DFT results

Crystal & Symmetry & Case & Theory & Result \\
\hline
L12 TiPt3 & Pm-3m & substitutional Zr on the Ti site, 25% Zr & r2SCAN+SOC & DOS within ~0.4 eV of E_F 0.525 states/eV per atom \\
CaNbBi2O8 & Cmmm & - & mTASK & DOS within ~0.4 eV of E_F 0.146 states/eV per atom \\
Fe2Al3 & I4/mmm & neutral Fe vacancy, 25-atom cell & DFT (LDA) & DOS within ~0.4 eV of E_F 0.912 states/eV per atom; cell spin magnetic moment 0.000 μ_B; largest local spin magnetic moment μ_spin 0.000 μ_B \\
MgLa9Sn2 & P4/mmm & neutral interstitial La, 24-atom cell & r2SCAN+SOC & DOS within ~0.4 eV of E_F 1.093 states/eV per atom \\
HfNi15Mn16 & Fm-3m & - & r2SCAN+rVV10 & DOS within ~0.4 eV of E_F 0.479 states/eV per atom; spin polarisation near the Fermi level -30.32 %; largest local spin magnetic moment μ_spin 3.818 μ_B \\
In2GaTe2Se & C2 & substitutional Cl on the Se site, 1 in 5 & DFT-HSE06 & DOS within ~0.4 eV of E_F 0.279 states/eV per atom \\
Ta2NiAl3 & R-3m & In substituting for Al, 1 in 12 & optB88-vdW & DOS within ~0.4 eV of E_F 0.562 states/eV per atom \\
HfZr2Ga2 & P4/mbm & - & DFT-PBEsol & DOS within ~0.4 eV of E_F 1.015 states/eV per atom; G_Hill 76.44 GPa; VRH Young's modulus 190.6 GPa; elastic stiffness constant C11 226.5 GPa; elastic stiffness constant C12 70.80 GPa; elastic stiffness constant C13 91.95 GPa \\
Y2TeSe & P4mm & neutral Se vacancy, 32-atom cell & DFT-r2SCAN & DOS within ~0.4 eV of E_F 0.482 states/eV per atom \\
SrPd4Si2 & P4_2/mnm & neutral B interstitial, 28-atom cell & DFT (LDA) & DOS within ~0.4 eV of E_F 0.445 states/eV per atom \\
V6MnIn & Pm-3 & neutral V vacancy, 32-atom cell & DFT-HSE06 & DOS within ~0.4 eV of E_F 0.744 states/eV per atom \\
TlSe-type InGaSe2 & I4/mcm & Sn substituting for Ga, 1 in 8 & DFT-HSE06 & DOS within ~0.4 eV of E_F 0.051 states/eV per atom \\